## monoclinic Ba3Sc2ZrS7O2 (C2/m)
GGA-PBEsol results
remark: doubtful: the cell and its end members may not have kept one structure
energy of mixing from Ba3Sc2ZrO9 and Ba3Sc2ZrS9 in the P-3m1 structure: -56.31 meV/atom

## monoclinic Ba3Sc2ZrSO8 (C2/m)
MS-PBEl results
remark: doubtful: it includes the strain energy of another functional's geometry
energy of mixing from Ba3Sc2ZrO9 and Ba3Sc2ZrS9 in the P-3m1 structure: 14.57 meV/atom